Simulation summary

1. h-boron nitride in P6₃/mmc, complex of carbon at the boron position and aluminum at the boron position (CB–AlB), at the measured lattice, charge -1, C1 symmetry, local vibrational mode: the only one: r²SCAN (remark: the defect's name may not fit its relaxed structure; may lie within the host's longitudinal optical band) share of the mode's kinetic energy (on the defect's C) 0.43, share of the mode's kinetic energy (on an N 1.31 Å from the defect's C) 0.22, share of the mode's kinetic energy (on an N 1.38 Å from the defect's C) 0.04, angle of the motion from the c axis (for the defect's C) 88 degrees
2. bare β-Ga2O3(010), ordered monolayer of the sulfonic acid C12H26O3S (R-SO3H → RSO3* + H*, R = dodecyl, H* on a surface anion), 4.37 molecules per nm², 3 per cell: rev-vdW-DF2 number of gauche bonds in the tails 0 per cell, mean number of bonds to the surface 1.33 per molecule, mean bond length from the molecule's O to the surface's Ga 1.97 Å
3. rhombohedral lanthanum aluminum oxide, phosphorus at the lanthanum position (PLa), using elemental reference phases for the atomic chemical potentials: HSE (remark: a hybrid suits this metal reservoir poorly; not checked against measurements) formation energy with Fermi level in mid gap 7.44 eV, most stable charge with Fermi level in mid gap 0.00 e, formation energy with Fermi level at valence band top (charge +2) 2.65 eV, formation energy with Fermi level at valence band top (charge 0) 7.44 eV
4. the reaction CCCHCCC* → CCHCC* + C2* on Al/Ir-terminated IrAl(110) precovered with 15.6 Al per nm², 1.02 nm² cell: r2SCAN+rVV10//rev-vdW-DF2 (remark: not checked against measurements; the surface itself rearranges; an adsorbed state may be short-lived) reaction energy (each species adsorbed separately) -0.01 eV
5. fluorite calcium fluoride, complex of the calcium vacancy and lanthanum at the calcium position (VCa–LaCa), ground-state configuration in each charge state: HSE (remark: not checked against measurements) lowest principal value of the elastic dipole (positive if it expands the crystal) (charge -1, Fermi level at the valence band top) 10.2 eV, middle principal value of the elastic dipole (positive if it expands the crystal) (charge -1, Fermi level at the valence band top) 11.0 eV, highest principal value of the elastic dipole (positive if it expands the crystal) (charge -1, Fermi level at the valence band top) 12.1 eV
6. HZO in Pc, complex of tantalum at the hafnium position and silicon at the hafnium position (TaHf–SiHf), polar orthorhombic phase, Hf and Zr in alternate (001) planes, charge 0, spin 1/2, about C1 symmetry, nucleus: Ta with 7 O at 1.95 to 2.39 Å, part of the defect and with the most spin: HSE (remark: transition-metal guests' couplings missed their lab check; this charge is never the stable one; much of the isotropic part may be the PAW potential's error; the PAW potential made test molecules' isotropic parts too large; the orbital term is left out, and may be large; the isotropic part lacks core polarization; in a test radical the isotropic part was over 25% off the all-electron value) isotropic ¹⁸¹Ta hyperfine coupling a -472 MHz
7. acetylacetone (enol) adsorbed on fluorinated bixbyite In2O3(111), with 10.1 F per nm², molecular adsorbate, areal density 0.56 nm⁻²: rev-vdW-DF2//r2SCAN+rVV10 (remark: not checked against measurements; one of several forms of this termination) adsorption energy (negative if bound) -1.18 eV
8. P21/c Hf₀.₂₅Zr₀.₇₅O₂ with 6.25% of the cations replaced by Gd, charge-balanced by O vacancies at 1.56% site concentration, fully relaxed Zr₂₃Hf₇Gd₂O₆₃ supercell, one special quasi-random structure: r2SCAN+rVV10 monoclinic angle 99.1 degrees, volume per cation site 35.46 Å³
9. α-cristobalite SiO2(101) with 4.9 single silanols per nm², band of the Si-O stretch of O bonded to Al and Si (mixed with the Al-O stretch of O bonded to Al and Si; one mode per cell) at the reacting site before the step Al-O-H* + HfCl4 → Al-O-HfCl3* + HCl (earlier: AlMe3 monomer binds at O-H and loses Me as CH4, then H2O replaces the grafted group's Me with OH, releasing CH4 (twice)), 1.6 nm² cell: r2SCAN+rVV10 (remark: such values missed their lab check in r2SCAN+rVV10) harmonic wavenumber 1114 cm-1, harmonic wavenumber with D in place of H 1121 cm-1
10. amorphous InGaZnO₄ with 6.9 OH/nm², band of the bend of OH bonded to two Zn (one mode per cell) at the reacting site after the step O-H* + O-SiH3* → (O)2SiH2* + H2 (earlier: SiH3(NiPr2) binds at O-H and loses NiPr2 as HNiPr2), lateral cell size 1.2 nm²: GGA-PBEsol (remark: not checked against measurements; one small patch, and a learned potential made the glass; the product may have lower forms) infrared intensity (per cell, field normal to the surface) 3.8 km/mol
11. Ta2N in P-31m, He trapped at a vacancy of Ta, He next to 3 N: r²SCAN (remark: not checked against measurements) binding energy of interstitial He to the vacancy (positive if they attract, without zero-point energy) 3.70 eV, binding energy of interstitial He to the vacancy (positive if they attract, with zero-point energy) 3.71 eV
12. (110) face of rutile TiO₂ without adsorbates, ligand transfer O* + Htfac → O-H* + tfac* (tfac = trifluoroacetylacetonate), which hands tfac to a top Ti atom (originally bonded to 5 O), lateral cell area of 1.15 nm²: r2SCAN+rVV10 (remark: sensitive to the slab's thickness) Bader charge of the reacting Ti atom at the transition state 2.34 e, Bader charge of the reacting H atom at the transition state 0.66 e
13. 2H-phase WSe₂ (P63/mmc) with 1% P-for-Se substitution (dopant concentration 3.2×10²⁰ cm⁻³), periodically doped bulk layered solid, neutral dopants, cell held at the pristine r2SCAN+rVV10 size and shape, no spin-orbit interaction: LAK on r2SCAN+rVV10 geometries (remark: the same calculation in HSE06 missed its lab check) optical effective mass (undoped host with as many holes in rigid bands) 0.827 m_e, unscreened plasma energy (undoped host with as many holes in rigid bands) 0.733 eV
14. zirconium disilicide in Cmcm, freestanding 1.32-nm-diameter nanowire oriented along the [100] direction, 30-atom Zr₁₀Si₂₀ repeat unit, axial transport at 300 K: PBEsol on rescaled r2SCAN geometries (remark: not checked against measurements; partly reconstructed from the ideal cut) ballistic conductance 3.67 G₀, ballistic conductance per cross-sectional area 0.212 ×10¹⁵ S/m², ratio to the bulk's ballistic conductance per area 0.624, ratio to the bulk's conductivity (at the same constant relaxation time) 0.249
15. gaseous AlOCl, name: chlorooxoaluminium: G0W0@ωB97X-D3(BJ)//ωB97X-D3(BJ) (remark: not checked against measurements) binding energy of occupied level 2 (counted from the highest, with levels of like energy grouped) 11.5 eV, binding energy of occupied level 3 (counted from the highest, with levels of like energy grouped) 13.8 eV, binding energy of occupied level 4 (counted from the highest, with levels of like energy grouped) 15.8 eV, binding energy of occupied level 5 (counted from the highest, with levels of like energy grouped) 26.7 eV, binding energy of occupied level 6 (counted from the highest, with levels of like energy grouped) 26.8 eV
16. gaseous CCl3O, name: trichloromethoxy radical: G0W0@ωB97X-D3(BJ)//ωB97X-D3(BJ) (remark: not checked against measurements) binding energy of occupied level 1 (counted from the highest, with levels of like energy grouped) 11.8 eV, binding energy of occupied level 2 (counted from the highest, with levels of like energy grouped) 11.9 eV, binding energy of occupied level 3 (counted from the highest, with levels of like energy grouped) 12.1 eV, binding energy of occupied level 4 (counted from the highest, with levels of like energy grouped) 12.4 eV, binding energy of occupied level 5 (counted from the highest, with levels of like energy grouped) 12.6 eV, binding energy of occupied level 6 (counted from the highest, with levels of like energy grouped) 12.9 eV
17. purple gold in Fm3̄m, bromine trapped by the gold vacancy: r²SCAN (remark: not checked against measurements; the lowest interstitial has a host atom off its site, which may take a high barrier to reach; in the undisturbed crystal it would dissolve less, bind to vacancies much more strongly and perhaps move faster) log10 of the vacancies per host atom needed to trap half of the Br (100 °C) -44.3, log10 of the vacancies per host atom needed to trap half of the Br (400 °C) -24.7, log10 of the vacancies per host atom needed to trap half of the Br (800 °C) -15.6
18. a rearranged form of bare monoclinic ZrO2(001), after adsorbing 2.8 HCl per nm², 1.07 nm² cell: r2SCAN+rVV10 (remark: a rebuilt layer, which a real surface needn't reach; from a provisional projection) mean H-O ICOHP (added H bonded to 1 O) -9.27 eV, mean H-O bond order ICOBI (added H bonded to 1 O) 0.74
19. free-standing (101) slab of tetragonal (P42/nmc) ZrO₂ with 6 cation layers, indices referred to a 3.6 × 3.6 × 5.2 Å cell, clean surfaces, 1 Ca substituting for Zr and 1 O vacancy per 45 Å² surface cell, dopants in the second cation layer from the surface: r2SCAN+rVV10 (remark: not checked against measurements) mean change on doping in the bond vectors of cation layer 1 (counted from the face near the dopants) 0.53 Å, mean change on doping in the bond vectors of cation layer 2 (counted from the face near the dopants) 0.35 Å, mean change on doping in the bond vectors of cation layer 3 (counted from the face near the dopants) 0.12 Å, mean change on doping in the bond vectors of cation layer 4 (counted from the face near the dopants) 0.04 Å, mean change on doping in the bond vectors of cation layer 5 (counted from the face near the dopants) 0.01 Å, mean change on doping in the bond vectors of cation layer 6 (counted from the face near the dopants) 0.01 Å
20. amorphous indium gallium zinc oxide with an atomic ratio of In:Ga:Zn = 1:4:1, O atom (bonded to 3 Ga; 3.97 Å from the defect) at interstitial H (charge -1; as H on metal; nearest metals Ga at 1.6 Å, Ga at 1.8 Å, Zn at 2.8 Å, Ga at 3.1 Å and In at 3.2 Å): r²SCAN (remark: not checked against measurements; a learned potential made the glass; usually not the lowest form at this charge; without the cell's charged background, about 0.2 eV higher per unit of positive charge; with the core hole its sign may differ) initial-state O 1s binding-energy shift (relative to its element's mean in the defect-free film) 0.79 eV, initial-state O 1s binding-energy shift (relative to the same atom without the defect) -0.09 eV
21. Cu(111) slab, initially bare, with Br surface coverage of 18.2 atoms per square nanometre, reaction Br(g) → Br(surface), lateral cell area of 0.66 nm²: RPBE//r2SCAN+rVV10 (remark: r2SCAN+rVV10 missed its lab check; a lower structure may exist; a rebuilt layer, which a real surface needn't reach) mean reaction energy (from zero up to this coverage) -1.67 eV
22. charge-compensated Lu-doped tetragonal HfO₂ (P42/nmc) with Lu on 6.25% of cation sites and vacancies on 1.56% of O sites, on a (001) polar-phase template at +2% epitaxial strain, in its own energetically favored orientation, one Hf₃₀Lu₂O₆₃ quasirandom configuration: r2SCAN+rVV10 (remark: the tetragonal cell is distorted, and is tetragonal only on average) mean Born effective charge of Lu 3.90 e, mean Born effective charge of Hf 5.13 e, mean Born effective charge of O -2.57 e
23. the product complex of the gas-phase ligand exchange SiCl3CH2CH3 + Zn(C2H5)2 → SiCl2(CH2CH3)2 + Zn(C2H5)Cl, singlet: ωB97X-D3(BJ) entropy at 298 K and 1 bar relative to the separated reactants -177.6 J/(mol K), total Hirshfeld charge on the first reactant's atoms -0.16 e
24. amorphous Ga-Zn mixed oxide with a molar Ga-to-Zn ratio of 5:1, O atom (of those within 4 Å) whose 1s level changes most at an O vacancy holding one H (charge +1): LAK ΔSCF on r2SCAN geometries (remark: not checked against measurements; a learned potential made the glass; without the cell's charged background, about 0.2 eV higher per unit of positive charge; some sites include a lasting rearrangement of the glass) core-level O 1s binding-energy shift (relative to its element's mean in the defect-free film, mean over 24 sites) 0.07 eV, core-level O 1s binding-energy shift (relative to its element's mean in the defect-free film, lowest of 24 sites) -1.25 eV, core-level O 1s binding-energy shift (relative to its element's mean in the defect-free film, highest of 24 sites) 1.10 eV, core-level O 1s binding-energy shift (relative to its element's mean in the defect-free film, mean over the 9 sites where it's bonded to 2 Ga and 1 Zn) -0.07 eV, core-level O 1s binding-energy shift (relative to its element's mean in the defect-free film, mean over the 12 sites where it's bonded to 3 Ga) 0.31 eV